Calculated properties

NbTa3Hf3C7 [P1, #1], neutral niobium on the hafnium site (site 1 of 3), 28-atom cell
functional: r2SCAN
average outward breathing displacement of the defect's nearest neighbours: -0.015 Å
displacement d_max of the most displaced host atom: 0.025 Å

Rb2SiH5F [I4mm, #107], neutral fluorine vacancy, 36-atom cell
functional: r2SCAN
average outward breathing displacement of the defect's nearest neighbours: -0.106 Å
displacement d_max of the most displaced host atom: 0.117 Å

WMoPtAl9 [P312], neutral Al vacancy (site 3 of 4), 36-atom cell
functional: r2SCAN
average outward breathing displacement of the defect's nearest neighbours: -0.029 Å
displacement d_max of the most displaced host atom: 0.155 Å

CuRhTi [I4mm, #107], neutral titanium vacancy, 27-atom cell
functional: r2SCAN
average outward breathing displacement of the defect's nearest neighbours: -0.030 Å
displacement d_max of the most displaced host atom: 0.073 Å

ordered In0.75Al0.25P0.75As0.25 [R3m, #160], neutral phosphorus vacancy (site 5 of 6), 48-atom cell
functional: r2SCAN
average outward breathing displacement of the defect's nearest neighbours: -0.009 Å
displacement d_max of the most displaced host atom: 0.744 Å

MnCuYGe2 [I-4m2, #119], neutral copper vacancy, 25-atom cell
functional: r2SCAN
average outward breathing displacement of the defect's nearest neighbours: -0.100 Å
displacement d_max of the most displaced host atom: 0.107 Å

ordered Zr0.5Ti0.5SeTe [P3m1, #156], neutral tellurium vacancy (next to 3 Zr), 24-atom cell
functional: r2SCAN+D3(BJ)
average outward breathing displacement of the defect's nearest neighbours: 0.012 Å
displacement d_max of the most displaced host atom: 0.028 Å

Pt2PdZn4 [I4/mmm], neutral Zn-on-Pt antisite, 28-atom cell
functional: r2SCAN
average outward breathing displacement of the defect's nearest neighbours: -0.011 Å
displacement d_max of the most displaced host atom: 0.119 Å